Calculations on the reaction O-H* + MoO2Br2 → O-MoO2Br* + HBr at a full inhibitor layer of (dimethylamino)trimethylsilane (bound by SiMe3(NMe2) + H* → SiC3H9* + C2H7N; 2.8 per nm²), less one molecule per cell, on amorphous SiO₂ film surface with an areal OH density of 4.1/nm² (1.45 nm² cell) with ωB97M-V//r2SCAN+rVV10 (remark: not checked against measurements; one patch of a glass that a learned potential made; the slab has a lower form) yield a transition-state energy (relative to the separated reactants) of 0.33 eV, an activation barrier (from the adsorbed state) of 0.90 eV, a shift of the transition-state energy by the inhibitor (inhibited less uninhibited surface, each at its best site) of 0.31 eV, a reaction energy (from the separated reactants to the adsorbed products) of -0.23 eV and a reaction energy (from the separated reactants to the separated products) of 0.12 eV.